Computed values

YCu4Zn2 (I4/mmm) by r²SCAN => average volume per atom 14.4 Å³ per atom
Pd4Zn (R-3m) by r²SCAN (remark: the magnetic order is undecided) => magnetic moment 0.00 Bohr magnetons per atom
B2CoFe4Si (I4/mcm, no. 140) by r2SCAN+DMFT at 600 K with a fixed double counting => relative change in resistivity for a tenfold reduction in the assumed scattering rate 14 %, κ_el (DMFT, PM phase, T = 600 K) 11.8 W m⁻¹ K⁻¹
GeHfTe3 (Pnma, no. 62) by r2SCAN+D4 => crystal density 6.54 g/cc, signed distance to the hull of all other phases (positive above) 32 meV per atom
fluorite-type cobalt disilicide (Fm-3m, no. 225) by PBEsol => crystal density 5.10 g/cc, signed distance to the hull of all other phases (positive above) -93 meV per atom, DOS(E_F) 0.33 per eV per atom [lab value: density 4.9 g/cm³ (cubic, 298 K)]
Al5As3Se3 (Pmm2, no. 25) by r²SCAN => compression modulus 53 GPa
(010)-oriented AsInTeZn surface (Pmn2_1, no. 31) by r2SCAN+rVV10 => ionization potential (IP) 5.20 eV
MnSb3 (Im-3) by r2SCAN+DMFT at 600 K with a fixed double counting => relative change in resistivity for a tenfold reduction in the assumed scattering rate 5 %, DMFT-calculated S²/ρ in the PM phase at 600 K 2.0 μW/(cm K²), κ_el (DMFT, PM phase, T = 600 K) 6.6 W m⁻¹ K⁻¹
LiSr3Tl (Cmcm, no. 63) by r²SCAN => G 13 GPa, Young's modulus 32 GPa
LiS2Sc (R-3m, no. 166), element: Li by harmonic phonons in HSE06 (as a correction to r2SCAN's) => lowest HSE06 optical phonon frequency at Γ (negative if imaginary) 177 cm⁻¹, highest Γ-point phonon frequency without LO-TO splitting (HSE06) 379 cm⁻¹, lowest phonon frequency at cell-doubling wavevectors (HSE06, negative if imaginary) 59 cm⁻¹, HSE06 most negative phonon frequency (0 if no imaginary modes) 0 cm⁻¹, phonon ω_max (HSE06) 406 cm⁻¹, HSE06 mean phonon frequency ⟨ω⟩ 226 cm⁻¹
(100)-oriented In4LaNi surface (Cmcm, no. 63), treated as non-magnetic by r²SCAN => γ_surf 0.89 J m⁻²
TaTi (P4/nmm, no. 129), wavelength: 555, thickness: 200 by PBEsol, from the optical spectrum => plasma frequency ω_p of the free electrons 6.22 eV
Al2GaN3 (Cm, no. 8) by r2SCAN with independent particles and G0W0's gap, at 589 nm => refractive-index anisotropy Δn at 589 nm (when below the direct energy gap) 0.035, refractive index n at 589 nm (below the direct band gap) 2.06
IrGa2 (Cmcm) by r2SCAN+rVV10 => compression modulus 186 GPa
AlLa3S6 (Cmc2_1, no. 36) by strained cells' levels (r2SCAN, without spin-orbit coupling) => valence-band deformation potential 3.9 eV
HgF2 (Fm-3m) by r2SCAN+rVV10 => crystal density 9.42 g/cc, cohesive energy per atom 2.49 eV/atom [lab value: cohesive energy 2.25 eV per atom (heats of formation)]
Cr2O6U (P-31m, no. 162) by r2SCAN+U => compression modulus 218 GPa
Co2Mn3O8 (Pmn2_1, no. 31) by PBEsol+U, on the structure from r2SCAN+U, of the electrons alone, at long wavelengths => optical index n 2.888, birefringence Δn 0.517
GePtTe (P2_13, no. 198) by r²SCAN => magnetic moment 0.00 Bohr magnetons per atom
Li4Mn3O8 (C2/m, no. 12) by r2SCAN+U => average volume per atom 8.9 Å³ per atom
H3NiO7STb (Pnma, no. 62) by r2SCAN+DMFT at 600 K with no U on the anions, paramagnetic, at long wavelengths => static electronic refractive index (DFT+DMFT) 1.726
BiTaO4 (I41/amd) by r2SCAN+rVV10 => compression modulus 131 GPa
N6Ta5 (P6_3/mcm, no. 193) by the Boltzmann equation for a metal (on r2SCAN's electron-phonon coupling, with PBEsol's spin-orbit correction) => electron λ_mfp (300 K, r2SCAN, any SOC correction applied) 1.3 nm, resistivity due to electron-phonon scattering at 300 K 156.53 micro-ohm cm, ρ(300 K) for 8 nm × 8 nm wire (r2SCAN, SOC-corrected where applicable) 132.0 micro-ohm cm, Drude momentum relaxation time of electrons at 300 K in r2SCAN, with any spin-orbit coupling correction included 3.7 fs, resistivity anisotropy ρ_max/ρ_min (r2SCAN, with any spin-orbit correction) 1.50, phonon-limited resistivity at 300 K along the most conductive direction (r2SCAN, with any spin-orbit correction) 121.73 micro-ohm cm
gold diantimonide (Pa-3, no. 205), wavelength: 633, thickness: 10 by r2SCAN, for the best-conducting or the mean polarisation (remark: above a zero of ε1 at 1.00 eV that is too damped to count) => lowest plasmon energy for the most conductive or the average polarisation 15.06 eV
(20-21)-oriented MgRu6Zr5 surface (P-3m1, no. 164) by r²SCAN => γ_surf 2.51 J m⁻²
GeLi2O4Rb2 (P-1, no. 2) by r²SCAN => magnetic moment 0.00 Bohr magnetons per atom
AgInTe4Zn2 (I-42m, no. 121) by r²SCAN => r2SCAN electron-phonon coupling constant λ at a doping of 0.1 holes per atom 0.30, r2SCAN logarithmically averaged phonon energy ħω_log at a doping of 0.1 holes per atom 6.6 meV, anisotropic T_c at a doping of 0.1 holes per atom (r2SCAN) 0.0 K, SC transition temperature (r2SCAN, hole-doped, 0.1 h⁺/atom) 0.0 K
Zr3Cu4Si2 (P-62m) by r²SCAN => ρ(300 K) for 8 nm × 8 nm wire (r2SCAN, SOC-corrected where applicable) 94.9 micro-ohm cm, Drude momentum relaxation time of electrons at 300 K in r2SCAN, with any spin-orbit coupling correction included 13.7 fs, phonon-limited resistivity at 77 K from the Ziman formula (r2SCAN, including any spin-orbit correction) 10.67 micro-ohm cm, r2SCAN plasma frequency 2.15 eV, (1/ρ)(dρ/dT) of the phonon-limited resistivity at 300 K in r2SCAN with any SOC correction 0.374 % per K, resistivity anisotropy ρ_max/ρ_min (r2SCAN, with any spin-orbit correction) 1.23
IrNaO6Sr3 (R-3c, no. 167) by r²SCAN (remark: the magnetic order is undecided) => magnetic moment 0.18 Bohr magnetons per atom
Cu3O6Sc (Cmmm, no. 65) by Boltzmann equation in the hybrid HSE06 => proportion of κ_lat carried by interband phonon tunnelling at 300 K in HSE06 4.46 %, mean relative phonon linewidth at 300 K (HSE06) 5.5 %
DyO4Pa (I4_1/amd, no. 141) by HSE06 (remark: 4f levels left out) => calculated bandgap energy 4.46 eV
(011)-oriented CTiZr surface (Imma, no. 74) by PBEsol => γ_surf 2.36 J m⁻²